Computed values

Formula	Symmetry	System	Method	Remark	Result
4H-SiC	-	C-site Cl, h configuration on the C sublattice, M(q = 0) = 1 μ_B, M(q = -1) = 0 μ_B	HISS	such values missed their lab check	vertical optical ionization energy, electron to the conduction band, initial charge state -1 1.11 eV; classical (Franck-Condon) emission energy for radiative hole capture at charge -1 2.57 eV
monoclinic HfO2	-	N interstitial, net spin moment: 0 μB for charge -1, 1 μB for charge -2	HISS	a lower electronic state was found; one charge is never the lowest (negative U); such values missed their lab check	vertical optical ionization energy, electron to the conduction band, initial charge state -2 4.84 eV
InGaZnO4	P2/m	interstitial Ga, with its cations ordered, net spin 1 μB at charge +2 and 0 μB at charge +1, in a metastable form at charge +2	HSE06 hybrid DFT	one charge is never the lowest (negative U); the same atoms are lower as another defect; such energies were too low in their lab check	vertical optical ionization energy, electron to the conduction band, initial charge state +1 1.36 eV; classical (Franck-Condon) emission energy for radiative hole capture at charge +1 1.66 eV
quartz (SiO2)	No. 154	vacant O site neighboring Si-site Sn, net spin moment: 0 μB for charge 0, 1 μB for charge -1	HISS	such values missed their lab check	vertical optical ionization energy, electron to the conduction band, initial charge state -1 3.46 eV; classical (Franck-Condon) emission energy for radiative hole capture at charge -1 5.52 eV
monoclinic ZrO2	P21/c	Co on Zr's site, net spin 5 μB at charge 0 and 4 μB at charge -1	HSE06 hybrid DFT	the host also self-traps holes; such energies were too low in their lab check	vertical valence-band-to-defect transition energy, initial charge 0 2.21 eV
beta-Si3N4	P63/m	Rh on Si's site, net spin 1 μB at charge -4 and 0 μB at charge -5	r2SCAN meta-GGA	an unsure charge correction; such energies were too low in their lab check	vertical optical ionization energy, electron to the conduction band, initial charge state -5 0.88 eV; classical (Franck-Condon) emission energy for radiative hole capture at charge -5 4.11 eV
corundum (Al2O3)	-	Al-site Hf, net spin moment: 0 μB for charge -1, 1 μB for charge -2	HSE06 hybrid DFT	such energies were too low in their lab check	vertical optical ionization energy, electron to the conduction band, initial charge state -2 1.60 eV; classical (Franck-Condon) emission energy for radiative hole capture at charge -2 6.51 eV
Si	-	H interstitial neighboring a substitutional Sn impurity, M_tot = 0 μ_B at q = +1, M_tot = 1 μ_B at q = 0, metastable state at q = 0	r2SCAN meta-GGA	one charge is never the lowest (negative U); such energies were too low in their lab check	vertical optical ionization energy, electron to the conduction band, initial charge state 0 0.07 eV; classical (Franck-Condon) emission energy for radiative hole capture at charge 0 0.70 eV; vertical valence-band-to-defect transition energy, initial charge +1 0.76 eV